Simulation summary

PBEsol, harmonic gives Ag5 Bi1 Se4 [Cmc21, No. 36] a lowest optical phonon at Γ (negative if imaginary) by PBEsol of 17 cm⁻¹, a highest phonon at Γ without the LO shift by PBEsol of 202 cm⁻¹, a lowest phonon among the waves that double the cell (negative if imaginary) by PBEsol of 15 cm⁻¹, a most imaginary phonon (negative, or 0 if there is none) by PBEsol of 0 cm⁻¹, a top of the phonon spectrum by PBEsol of 202 cm⁻¹ and a mean phonon frequency by PBEsol of 98 cm⁻¹.

r2SCANh gives Ba2 O6 Ti1 Zr1 [P4/mmm, No. 123] a volume of 14 Å³/atom.

r²SCAN gives Al8 Fe4 Y1 [I4/mmm, No. 139] a volume of 15 Å³/atom.

r²SCAN predicts that B2 Ru3 [P63/mmc, No. 194] has a largest atomic moment of 0.10 μB, a magnetisation of 0.05 T, a size of the spin polarisation at Fermi level of 9 % and a lead of parallel spins over the best other order of 0.6 meV per magnetic atom.

r2SCAN+U+rVV10 predicts that NiMnCl6 [R-3] has a bulk modulus of 43 GPa.

G0W0 with the Bethe-Salpeter equation (from r2SCAN) predicts that B6 Ba2 Cd1 O12 [R-3, No. 148] has an energy of the lowest direct exciton by G0W0 and the Bethe-Salpeter equation of 6.93 eV and a calculated binding energy of the exciton that the optical gap counts of 0.99 eV.

r²SCAN gives N1 Sb1 Ti3 [Cmcm, No. 63] an energy of formation of -1.1 eV/atom.

PBE+U predicts that cobalt trifluoride [C2/m, No. 12] has a density of 3.54 g/cm³. Experimentally, CoF3 (hexagonal, R-3c) has a density of 3.88 g/cm³.

r²SCAN gives Ni3 Y2 [Cmce, No. 64] a density of 6.79 g/cm³, an energy above competing phases of 13 meV/atom, a cohesive energy of 4.80 eV/atom and a states at Fermi level of 0.64 per eV per atom.

r²SCAN predicts that Ac1 O4 Pa1 [C2/c, No. 15] (NM calculation) has a volume of 15 Å³/atom.

r²SCAN predicts that Na2 Si1 Zn1 [Cmcm, No. 63] has a net moment of 0.0 μB/atom.

r²SCAN predicts that Ti5Co8Be3 [Pm-3m] has a volume of 11 Å³/atom.